Computed values

formula  symmetry  system  theory  remark  result
Cd4ZnSe3STe  C2  -  PBEsol  -  calculated bandgap energy 0.4 eV
Ca3YHf2As6  C2/m  -  PBEsol  -  atomic volume 23 Å3/atom
K2AlGaSe4  C2  -  PBEsol  -  mean separation ⟨d⟩ between gallium and its 4 closest neighbors 2.432 angstrom; mean separation ⟨d⟩ between aluminum and its 4 closest neighbors 2.410 angstrom
(001) Ni2AuCu8 surface  C2/m  11.0 Å thick layer  r2SCAN  -  calculated bandgap energy 0.0 eV
PbGaBO4  Pnma  -  HSE06  doubtful: it includes the strain energy of another functional's geometry  heat of formation -2.0 eV per atom
La2Rh  -  slab cut parallel to the (11-20) plane, approx. thickness 8 Å, Ce instead of the outermost La  PBEsol  -  nearest-neighbor distance averaged over all atoms 2.701 angstrom; height difference Δz between the highest and lowest atoms 6.094 angstrom; nearest-neighbour distance from a substitution site to the rest of the slab 2.632 angstrom
VPd14Ga  P4/mmm  -  WC  -  electronic DOS in a window of about ±0.4 eV centered on the Fermi energy 1.147 states/eV per atom
(100) Na2HgSe2 surface  I4/mmm  10.6 Å thick layer  HSE06  -  surface formation energy 0.3 J/m²
Ru5Rh  Cm  -  vdW-DF2  -  electronic DOS in a window of about ±0.2 eV centered on the Fermi energy 0.893 states/eV per atom
HgI2  -  neutral I vacancy (site 1 of 3) in a sheet, 24-atom cell, Hg-rich  r2SCAN  -  ΔEf 1.4 eV
(010) Sr2GdO4 surface  Pbam  15.1 Å thick layer  HSEsol  -  highest spin moment of any atom 6.819 μB
Hf3TiS4Se4  Pm  sheet, 1 layer  rVV10  -  ionization potential (IP) 5.8 eV
Rb2ThSnS4  P2/m  neutral Va_Sn, supercell size: 32 atoms, reference: pure elements  r2SCAN  -  ΔEf 1.6 eV
(010) Ca6O5F surface  C2/m  5.1 Å thick layer  HSE06  doubtful: it includes the strain energy of another functional's geometry  surface formation energy 1.5 J/m²
MgBeZn2Te4  P3m1  -  r²SCAN+SOC  doubtful: it includes the strain energy of another functional's geometry  heat of formation -0.6 eV per atom
Pb2CdS3  Cmcm  -  r2SCAN  -  atomic volume 25 Å3/atom
Sc2AsSe  P6_3/mmc  -  LAK  -  electronic DOS in a window of about ±0.4 eV centered on the Fermi energy 0.420 states/eV per atom
La2CuSn4  Pm  -  MACE-MPA-0 (machine-learned potential)  -  atomic volume 27 Å3/atom
Pb2SnS2Se  P-3m1  -  HISS  -  calculated minimum direct band gap 0.550 eV
Cd3AsCl2Br  Pm  -  mBEEF  -  calculated largest spacing between adjacent energy levels near the Fermi level 1.247 eV; calculated E_gap (HOMO-LUMO) 1.247 eV
Be3Zn2CdSe3Te3  P31m  -  PBEsol  -  static dielectric constant κ 9
(110) CaY3Bi4 surface  P2/c  11.2 Å thick layer  vdW-DF3-opt2  -  work function Φ 4.5 eV
Pt5PdAg2  Fmmm  -  r2SCAN  -  electronic DOS in a window of about ±0.4 eV centered on the Fermi energy 1.055 states/eV per atom
(10-10) CaMgIn surface  P-62m  6.9 Å thick layer  SG4  doubtful  electronic DOS in a window of about ±0.2 eV centered on the Fermi energy 0.822 states/eV per atom